Computed values

Cu3SnF8 (C222), (101) surface, ending in F (out of CuF2) over CuF (out of CuF2) and CuSnF4 | DFT-r2SCAN | site-projected magnetic moment of the outermost Cu atoms 0.17 μ_B
ThCr2Si2-type BaCo₂As₂ (I4/mmm, tetragonal), (001) surface, terminated by a half-occupied layer of Ba, with As beneath | DFT-r2SCAN | site-projected magnetic moment of the outermost Co atoms 1.20 μ_B
Fe6GaAl (P4/mmm), (112) surface, ending in Fe6GaAl over Fe6GaAl | DFT-r2SCAN | site-projected magnetic moment of the outermost Fe atoms 2.81 μ_B
Rh2O3(II)-type iron sesquioxide, (001) surface, terminated by a half-occupied layer of O, with O and Fe beneath | r2SCAN+U | site-projected magnetic moment of the outermost Fe atoms 3.73 μ_B
marcasite-type chromium diantimonide, (010) surface, Sb-terminated, with Cr beneath | DFT-r2SCAN | site-projected magnetic moment of the outermost Cr atoms 3.54 μ_B
O3-NaTiS2 (R-3m), (10-11) surface, ending in half a plane of Na over S | DFT-r2SCAN | site-projected magnetic moment of the outermost Ti atoms 0.61 μ_B
inverse spinel magnesium ferrite (Imma, orthorhombic), (011) surface, terminated by a half-occupied layer of Mg, with Fe beneath | r2SCAN+U | site-projected magnetic moment of the outermost Fe atoms 3.58 μ_B
heideite (FeTi₂S₄), (100) surface, terminated by a half-occupied layer of Fe, with S beneath | DFT-r2SCAN | site-projected magnetic moment of the outermost Fe atoms 2.89 μ_B | site-projected magnetic moment of the outermost Ti atoms 0.47 μ_B
CoNi4 (R-3m), (01-12) surface, ending in Ni over Ni and Co | DFT-r2SCAN | site-projected magnetic moment of the outermost Ni atoms 0.89 μ_B | site-projected magnetic moment of the outermost Co atoms 2.03 μ_B
Co(BF₄)F (C2/c, monoclinic), (110) surface, F-terminated, with BF beneath | r2SCAN+U | site-projected magnetic moment of the outermost Co atoms 2.58 μ_B
C₉H₄MnN₂O₄ (P2₁/c, monoclinic), (10-3) surface, terminated by O (out of C₃ONH), with H (out of COH₂), C (out of MnC₂ON), CH (out of C₂OH), CO (out of C₂OH), MnCON (out of MnC₂ON), COH (out of COH₂), C₃ONH, 2 C, C₃NH (out of C₃ONH) and COH₂ beneath | r2SCAN+rVV10 | site-projected magnetic moment of the outermost Mn atoms 4.01 μ_B
SrAg₂MnV₂O₈ (C2/c, monoclinic), (10-2) surface, O-terminated, with O, O and V beneath | r2SCAN+U | site-projected magnetic moment of the outermost Mn atoms 3.97 μ_B